Simulation summary

## low-density a-InGaZnO4 model with ρ = 4.75 g·cm⁻³, O atom (bonded to 2 Ga and 1 Zn; 2.82 Å from the defect) at interstitial H (charge +1; as a hydroxyl; nearest metals Ga at 2.3 Å, Ga at 2.6 Å, In at 2.7 Å, Ga at 2.9 Å and Ga at 3.1 Å)
LAK on r2SCAN geometries results
remark: such values missed their lab check; a learned potential made the glass; includes a lasting rearrangement of the glass
quadrupole coupling C_Q of ¹⁷O: 5.55 MHz